When CrNiO2 [P21/m] is calculated with r2SCAN+U, the density is 5.39 g/cm³ and the energy above competing phases is 204 meV/atom. When TaZnN2 [P21/m] is calculated with r²SCAN, the density is 8.76 g/cm³, the energy above competing phases is 77 meV/atom and the cohesive energy is 5.57 eV/atom. We ran r2SCAN+rVV10 on MoTiCoS6 [Pm] and found that its density is 4.27 g/cm³, its energy above competing phases is 57 meV/atom and its states at Fermi level is 0.20 per eV per atom. We ran GGA-PBEsol on V2Nb3Te4 [C2/m] and found that its density is 8.15 g/cm³, its energy above competing phases is 31 meV/atom and its states at Fermi level is 0.72 per eV per atom. When Ag2Be2SnS5 [C2] is calculated with r2SCAN+rVV10, the density is 4.39 g/cm³, the energy above competing phases is 96 meV/atom and the cohesive energy is 3.89 eV/atom. We ran r²SCAN on Au3Ir2 [P21/c] and found that its density is 19.91 g/cm³, its energy above competing phases is 38 meV/atom, its cohesive energy is 4.87 eV/atom and its states at Fermi level is 0.53 per eV per atom. We ran r2SCAN+U on Cd4Zn7CoMo12O48 [P1] and found that its density is 1.78 g/cm³ and its energy above competing phases is 86 meV/atom. We ran r2SCAN+rVV10 on Zn2AlO2(AsO4) [Cmcm] and found that its density is 5.23 g/cm³ and its energy above competing phases is 34 meV/atom. When AlFe3Ni2O8 [Imma] is calculated with r²SCAN, the density is 5.18 g/cm³, the energy above competing phases is 31 meV/atom and the cohesive energy is 5.38 eV/atom. We ran r²SCAN on CoTaB [P-62m] and found that its density is 12.76 g/cm³, its energy above competing phases is -24 meV/atom, its cohesive energy is 6.91 eV/atom and its states at Fermi level is 0.36 per eV per atom. When Pt4Ge5 [Pmn21] is calculated with r²SCAN, the density is 12.26 g/cm³, the energy above competing phases is 19 meV/atom, the cohesive energy is 5.10 eV/atom and the states at Fermi level is 0.31 per eV per atom. We ran r²SCAN on TiNa8O6 [I-4] and found that its density is 2.59 g/cm³, its energy above competing phases is 91 meV/atom and its cohesive energy is 3.86 eV/atom. When Ni5CoGeTe2 [I4mm] is calculated with r²SCAN, the density is 8.40 g/cm³, the energy above competing phases is 94 meV/atom, the cohesive energy is 4.17 eV/atom and the states at Fermi level is 0.45 per eV per atom. When ScAg3Sb2 [P4mm] is calculated with r2SCAN+rVV10, the density is 7.77 g/cm³, the energy above competing phases is 30 meV/atom, the cohesive energy is 3.57 eV/atom and the states at Fermi level is 0.24 per eV per atom. When Co3Rh5 [R-3m] is calculated with r²SCAN, the density is 11.11 g/cm³, the energy above competing phases is 58 meV/atom, the cohesive energy is 5.14 eV/atom and the states at Fermi level is 1.04 per eV per atom. We ran r²SCAN on Cr5B2 [Cmmm] (spin-restricted) and found that its density is 6.98 g/cm³, its cohesive energy is 4.38 eV/atom and its states at Fermi level is 0.519 per eV per atom.